- 2×1-reconstructed Si(001), otherwise H-terminated, reaction Si2H6(g) → Si2H5* + H* (dissociative adsorption) at the two atoms of one dimer (bare Si and bare Si), in-plane supercell area 2.36 nm²: transition-state theory on HSE06-D3(BJ)//r2SCAN+rVV10 with a ωB97M-V cluster correction (remark: r2SCAN+rVV10 missed its lab check on barriers) lg(r/s⁻¹) per free surface site, gas → TS, 1 Torr, 400 °C 3.3, lg(r/s⁻¹) per free surface site, gas → TS, 1 Torr, 600 °C 2.9, lg(r/s⁻¹) per free surface site, gas → TS, 1 Torr, 800 °C 2.8, lg(r/s⁻¹) per free surface site, gas → TS, 1 Torr, 1000 °C 2.7, log10 of the rate constant in s⁻¹ from the adsorbed state at 400 °C 10.3, log10 of the rate constant in s⁻¹ from the adsorbed state at 600 °C 10.8